Computed values

At the ωB97M-V//PBE0-D3(BJ) level, gaseous CF shows a ground-state 2S+1 of 2.
According to ωB97M-V//PBE0-D3(BJ), gaseous Rh(EtCp)(chd) (chd: 1,3-cyclohexadiene) has a ground-state 2S+1 of 1.
At the ωB97M-V//ωB97X-D3(BJ) level, gaseous NiO(OH)⁺ (cation of: hydroxooxonickel) (remark: a ground state's spin is unsure) shows a 2S+1 (ground state) of 5.
At the ωB97M-V//ωB97X-D3(BJ) level, gaseous MnMe⁺ (cation of: methylmanganese) shows a 2S+1 (ground state) of 6.